Simulation summary

[r²SCAN-D4//ωB97X-D3(BJ)] the gas-phase dissociative ionization e⁻ + B(OEt)3 → B(OEt)2⁺ + OEt + 2 e⁻ (remark: not checked against measurements; a structure keeps a stray imaginary mode): thermochemical threshold energy at 0 K = 11.22 eV
[ωB97M-V//ωB97X-D3(BJ)] gas-phase dissociative ionization e⁻ + RuCp(allyl) → Ru(allyl) + Cp⁺ + 2 e⁻ (remark: not checked against measurements): thermochemical threshold energy at 0 K = 12.65 eV
[CCSD(T)//ωB97X-D3(BJ)] the gas-phase dissociative ionization e⁻ + TiCl(OEt) → Ti(OEt)⁺ + Cl + 2 e⁻ (remark: not checked against measurements): thermochemical threshold energy at 0 K = 11.37 eV
[CCSD(T)//ωB97X-D3(BJ)] gas-phase dissociative ionization e⁻ + ZrEtCl → ZrCl⁺ + C2H5 + 2 e⁻ (remark: not checked against measurements; a ground state's spin is unsure): thermochemical threshold energy at 0 K = 9.56 eV
[r²SCAN-D4//ωB97X-D3(BJ)] electron-induced dipolar dissociation of gaseous HfO(OH) into HfO⁺ and OH⁻ (remark: not checked against measurements): thermochemical threshold energy at 0 K = 11.13 eV
[ωB97M-V//ωB97X-D3(BJ)] gas-phase dissociative ionization e⁻ + Ti(CH2SiMe3)Cl3 → Ti(CH2SiMe3)Cl2⁺ (rearranged) + Cl + 2 e⁻ (remark: not checked against measurements): thermochemical threshold energy at 0 K = 10.96 eV
[CCSD(T)//ωB97X-D3(BJ)] the gas-phase dissociative ionization e⁻ + GaCl(OH) → Ga(OH) + Cl⁺ + 2 e⁻ (remark: not checked against measurements): thermochemical threshold energy at 0 K = 14.97 eV
[PBE0-D3(BJ)//ωB97X-D3(BJ)] electron-impact ion-pair formation from gas-phase GeF(OH)2 giving Ge(OH)2⁺ and F⁻ (remark: not checked against measurements): thermochemical threshold energy at 0 K = 9.47 eV
[ωB97M-V//ωB97X-D3(BJ)] the gas-phase ion-pair formation e⁻ + AsH2(OMe) → AsH2⁻ + OCH3⁺ (rearranged) + e⁻ (remark: not checked against measurements): thermochemical threshold energy at 0 K = 8.75 eV
[ωB97M-V//ωB97X-D3(BJ)] gas-phase dissociative ionization e⁻ + nBuOH → nPr⁺ (rearranged) + CH2OH + 2 e⁻, parent molecule: 1-butanol: thermochemical threshold energy at 0 K = 10.70 eV
[B2GP-PLYP-D3(BJ)//ωB97X-D3(BJ)] gas-phase dissociative ionization e⁻ + n-C3F7 → C2F4 + CF3⁺ + 2 e⁻, parent molecule: heptafluoropropyl radical (remark: not checked against measurements): thermochemical threshold energy at 0 K = 10.80 eV
[PBE0-D3(BJ)//ωB97X-D3(BJ)] the gas-phase ion-pair formation e⁻ + Mo(C2H4) → Mo⁻ + C2H4⁺ + e⁻ (remark: not checked against measurements): thermochemical threshold energy at 0 K = 10.74 eV